Calculated properties

1. Mn3Pt (space group P-4m2): DFT (r2SCAN) mean interband ε2 from 800 to 2500 nm 25
2. RhIr2Sn4 (space group C2/m): DFT (r2SCAN) mean interband ε2 from 800 to 2500 nm 23
3. La2Pd15Ag2 (space group R-3m): DFT (r2SCAN) mean interband ε2 from 800 to 2500 nm 42
4. SrMg2AuSn (space group I4mm): DFT (r2SCAN) mean interband ε2 from 800 to 2500 nm 15
5. Pd2PtZn3 (space group P4/mmm): DFT (r2SCAN) mean interband ε2 from 800 to 2500 nm 13
6. FeNi6Pd (space group P4/mmm): DFT (r2SCAN) mean interband ε2 from 800 to 2500 nm 42
7. Mg4RhPtSi2 (space group P-6m2): DFT (r2SCAN) mean interband ε2 from 800 to 2500 nm 15
8. BiSn4Te5 (space group I4/m): r²SCAN+rVV10 mean interband ε2 from 800 to 2500 nm 47
9. CaIr3Ge7 (space group R-3c): DFT (r2SCAN) mean interband ε2 from 800 to 2500 nm 18
10. SrMnSb2 (space group P4/nmm): r²SCAN+rVV10 mean interband ε2 from 800 to 2500 nm 7.4
11. VWCr (space group I4mm): DFT (r2SCAN) mean interband ε2 from 800 to 2500 nm 45
12. WMo2 (space group P-3m1): DFT (r2SCAN) mean interband ε2 from 800 to 2500 nm 20